Calculated properties

r2SCAN gives wurtzite AlN with 8.33% Zn and 8.33% Ti on the cation sublattice ((0001) film biaxially strained by -1%, one Al40Zn4Ti4N48 SQS, P reversal in 48 f.u., lowest path found, path unconstrained) (remark: not checked against measurements) a ferroelectric switching barrier of 83.4 meV per formula unit.

harmonic transition-state theory on r2SCAN+rVV10//rev-vdW-DF2 predicts that the reaction Cu(Me-amd)* → Cu(CH3NC(CH3)NCH2)* + H* on Al-terminated θ-CuAl2(001) precovered with 21.9 Cu per nm² (1.46 nm² cell, Me-amd: N,N'-dimethylacetamidinate) (remark: the same calculation in rev-vdW-DF2 missed its lab check on clean surfaces' barriers; the layer has a lower arrangement that the search missed; the surface itself rearranges; counts from the reactant's rearranged layer; the top may be too high, as its layer is in a higher form than the reactant's; the layer is metastable; may be too fast, as any rise to the separated fragments isn't counted) has a base-10 logarithm of the reactive sticking coefficient at 300 °C of 0.0.